{"formula": "NpWO6", "sg": "No. 2", "xc": "DFT (r2SCAN)", "magnetic moment [μB per atom]": 0.00}
{"formula": "(1 0 0) KTlF2 surface", "sg": "No. 14", "xc": "r2SCAN+rVV10", "specific surface energy [J/m^2]": 0.23}
{"formula": "NaCaSb3O9", "sg": "No. 148", "xc": "DFT (r2SCAN)", "ρ_calc [g/cc]": 5.13, "energy relative to competing phases [meV atom⁻¹]": 1, "cohesive energy (E_coh) [eV/atom]": 4.57}
{"formula": "Sc3NiC4", "sg": "No. 71", "xc": "DFT (r2SCAN)", "magnetic moment [μB per atom]": 0.00}
{"formula": "SnS doped to 10^18.15 cm⁻³ with thallium, grown at 700 °C in 10^−2.5 bar of hydrogen with the anion chemical potential a fraction 1 of the way from the anion-poor to the anion-rich limit, and subsequently annealed at 275 °C", "xc": "VASP (PBEsol)", "remark": "hydrogen from H2 or its compound with the anion, whichever gives it the lower chemical potential", "log10 p (cm^-3)": 20.14, "log₁₀ of the concentration of compensating charges in cm⁻³": 14.42}
{"formula": "La2P", "sg": "Fm-3m", "case": "(111) surface", "xc": "r2SCAN+rVV10", "specific surface energy [J/m^2]": 0.99}
{"formula": "vacant triply coordinated oxygen site next to one Ti and one Sr atom in HfO2 with Δμ(O) set to −2 eV", "xc": "Our DFT code (r2SCAN, Freysoldt)", "U value of the defect [eV]": 0.655, "binding energy (BE) [eV]": 2.89}
{"formula": "Ba4BiAs", "sg": "P4/nmm", "xc": "DFT (PBE)", "volume [Å^3/atom]": 42.2}